First-principles data

r²SCAN run on MnCo₂NiGa₄ (space group R-3m) finished: unscreened Drude plasma frequency ħω_p = 5.78 eV, smallest principal value of unscreened ħω_p = 5.46 eV, energy of the lowest plasmon mode = 18.00 eV, αs (opaque sample) = 43 %, visible light transmission (VLT) through a 10 nm film = 32 %, width of the photon-energy range with hyperbolic dispersion = 0.00 eV
r²SCAN run on V₆Cr₅Ga (space group Immm) finished: mean Bader basin volume V_Bader of V = 11.5 Å3, mean Bader basin volume V_Bader of Cr = 13.9 Å3, mean Bader basin volume V_Bader of Ga = 16.5 Å3
r²SCAN run on CoMn5S8 (space group F-43m) (remark: metallic, and in good metals electrons carry most of the heat) finished: bulk modulus divided by modulus of rigidity = 3.62, longitudinal acoustic velocity = 5.03 km/s, transverse sound velocity = 2.26 km/s, vm = 2.55 km/s, Debye temperature θD = 290 K, lower limit of lattice thermal conductivity = 0.77 W/(m K)
r²SCAN+U run on Ca₂Fe₂O₅ (space group Ima2) finished: formation energy = -2.5 eV per atom; vs observed: Ca2Fe2O5 (Pnma): formation enthalpy = -511.3 kcal/mol (298 K)
r²SCAN shifted to the HSE06 gap run on NaCa₂LaS₄ (space group P2/m) finished: calculated absorption onset relative to the band gap = 0.95 eV, direct optical absorption onset E_onset at 10 μm⁻¹ = 3.80 eV, optical absorption coefficient for vertical transitions at a wavelength of 589 nm = 0.00 per μm, theoretical maximum power conversion efficiency of a 0.5 μm thick solar cell from direct absorption = 1.6 %
r²SCAN+rVV10 run on Ca₄BiS₂ (space group Cmcm) finished: energy above the convex hull = 78 meV atom⁻¹, cohesive energy per atom = 4.25 eV per atom, density = 3.73 g/cm^3, formation energy per atom including spin-orbit coupling = -1.735 eV per atom
r²SCAN+rVV10 shifted to the HSE06 gap run on C₈H₁₀O₄ (space group P-1) finished: static index of refraction (electronic only) = 1.79, ion-clamped dielectric constant = 3.20, real part of the complex refractive index at 589 nm = 1.89, long-wavelength birefringence = 0.660, optical birefringence at 589 nm = 0.873, direct optical absorption onset E_onset at 1 μm⁻¹ = 3.36 eV
r²SCAN run on HoPt2Si2 (space group P4/nmm) finished: abs. cross section per particle volume (small sphere in water, 400–700 nm) = 20 μm²/μm³, abs. cross section per particle volume (small sphere in water, 700–1350 nm) = 7.8 μm²/μm³
r²SCAN+rVV10 run on BaAgScSe₃ (space group Pnma) finished: energy above the convex hull = 0.0 meV atom⁻¹, cohesive energy per atom = 4.65 eV per atom, density = 5.74 g/cm^3
r²SCAN run on Ti₄Mn₃Ga (space group P4/mmm) finished: electric field gradient Vzz at Ga = -2.52 ×10²¹ V/m², (Vxx − Vyy)/Vzz at the Ga site = 0.00, magnitude of e²qQ/h at the Ga site = 10.4 MHz, maximum gallium nuclear quadrupole resonance (NQR) frequency = 5.21 MHz
r²SCAN run on Ti₂FeSb (space group P2₁/m) finished: average Bader charge of Ti = 1.04 e, average Bader charge of Fe = -0.76 e, average Bader charge of Sb = -1.32 e
r²SCAN+rVV10 run on Rb₂Ga₂Sb₂Se (space group C2/m) finished: average Bader charge of Rb = 0.78 e, average Bader charge of Ga = 0.51 e, average Bader charge of Sb = -0.74 e, average Bader charge of Se = -1.11 e
r²SCAN run on La₃Cu₂Si₄ (space group C2/m) finished: unscreened Drude plasma frequency ħω_p = 2.80 eV, smallest principal value of unscreened ħω_p = 1.74 eV, energy of the lowest plasmon mode = 13.86 eV, αs (opaque sample) = 52 %, visible light transmission (VLT) through a 10 nm film = 31 %, width of the photon-energy range with hyperbolic dispersion = 0.00 eV
r²SCAN run on NiPd7Cu4 (space group P-1) finished: PDOS(EF) of nickel 3d orbitals per eV per atom of Ni = 0.85, PDOS(EF) of palladium 4d orbitals per eV per atom of Pd = 0.60, PDOS(EF) of copper 3d orbitals per eV per atom of Cu = 0.18
r²SCAN run on LaAgSn (space group Pnma) finished: average Bader charge of La = 1.49 e, average Bader charge of Ag = -0.61 e, average Bader charge of Sn = -0.87 e
r²SCAN+U run on Sr₃CaV₄O₁₂ (space group Cm) finished: average Bader charge of Sr = 1.63 e, average Bader charge of Ca = 1.64 e, average Bader charge of V = 2.20 e, average Bader charge of O = -1.28 e
r²SCAN run on KAcO₂ (space group R-3m) finished: m* of holes parallel to the (001) plane = 1.5 mₑ, c-axis hole effective mass = 6.6 mₑ
r²SCAN+rVV10 run on TlSbCl₆ (space group C2/c), 121Sb Mössbauer parameters finished: δIS (Sb, rel. to InSb) = 4.64 mm/s, quadrupole coupling eQV_zz at the Sb site = -0.55 mm/s, electric field gradient Vzz at Sb = 1.25 ×10²¹ V/m², (Vxx − Vyy)/Vzz at the Sb site = 0.13
r²SCAN run on Sc₄Co₂RhGa (space group R-3m) finished: mean Bader basin volume V_Bader of Sc = 10.9 Å3, mean Bader basin volume V_Bader of Co = 20.5 Å3, mean Bader basin volume V_Bader of Rh = 26.0 Å3, mean Bader basin volume V_Bader of Ga = 24.0 Å3
r²SCAN run on Cu₄AuZn (space group P6/mmm) finished: 450 nm reflectance = 56 %, 550 nm reflectance = 69 %, 633 nm reflectance = 79 %, 650 nm reflectance = 80 %
r²SCAN+U run on Sr2Ti2O5 (space group C2/m) finished: largest local spin moment inside an integration sphere = 0.49 Bohr magnetons
r²SCAN run on LaY₂Sn₇ (space group Cmmm) finished: CIELAB lightness L* = 85, CIELAB a* (+ red, − green) = -1, CIE b* = 1, C* = 1
r²SCAN run on Y₃Rh₂Ge₂ (space group Pbcm) finished: 4p orbital population per Ge atom (occupied states) = 3.1, occupied Ge 4p band center relative to the Fermi level = -2.91 eV
r²SCAN+U+rVV10 run on CsMoH₂Br₈ (space group P-1) finished: average electron effective mass = 1.50 mₑ